Calculated properties

- tetragonal ordered BeS₀.₅Te₀.₅ (space group I-42d), under biaxial strain of +3.6% in the (001) plane: r2SCAN strain energy 18.53 meV/atom, avg. in-plane stress (+ = tension) 4.313 GPa
- In2Ga2As3Sb (space group P3m1), -1.6% uniaxial strain along [1-100]: r2SCAN strain energy 1.603 meV/atom, uniaxial stress (tension positive) -1.257 GPa
- orthorhombic Al₂ZrO₅ (space group Cmcm), under biaxial strain of -0.5% in the (001) plane: rigid-ion Morse (force field) strain energy 0.608 meV/atom, avg. in-plane stress (+ = tension) -1.745 GPa
- tetragonal Zn₂GeSiN₄ (space group I-42m), uniaxial [001] strain of -1%: PET-OMat-S (machine-learned potential) strain energy 0.617 meV/atom, uniaxial stress (tension positive) -1.862 GPa
- MgZnS2 (space group Pna21), +1% biaxial strain in the (001) plane, other dimensions held: r2SCAN+D4 strain energy 2.089 meV/atom, avg. in-plane stress (+ = tension) 1.568 GPa
- wurtzite InP (space group P6₃mc), +3% [11-20]/[0001] shear strain: PBEsol strain energy 1.888 meV/atom, shearing stress 0.799 GPa
- β-Ga₂O₃, -2.4% [100] uniaxial strain, lateral dimensions fixed: r2SCAN strain energy 4.877 meV/atom, uniaxial stress (tension positive) -5.926 GPa
- 1T-SnS₂, uniaxial [1-100] strain of -1%: PET-OMAD-S+D3(BJ) (machine-learned potential) strain energy 0.689 meV/atom, uniaxial stress (tension positive) -1.080 GPa
- PdSeO3 (space group P21/m), -2.4% biaxial strain in the (001) plane: rVV10 strain energy 1.278 meV/atom, avg. in-plane stress (+ = tension) -0.592 GPa
- C40 CrSi₂, under biaxial strain of -0.5% in the (0001) plane: r2SCAN strain energy 0.858 meV/atom, avg. in-plane stress (+ = tension) -2.404 GPa
- rhombohedral ZrSe₂ (space group R-3m), +1.5% equibiaxial strain in (0001), other strain components zero: PET-OMat-S+D3(BJ) (machine-learned potential) strain energy 4.369 meV/atom, avg. in-plane stress (+ = tension) 1.822 GPa
- rhombohedral Sr₄Te₃ (space group R-3m), uniaxial [11-20] strain of +1%: r2SCAN strain energy 0.477 meV/atom, uniaxial stress (tension positive) 0.372 GPa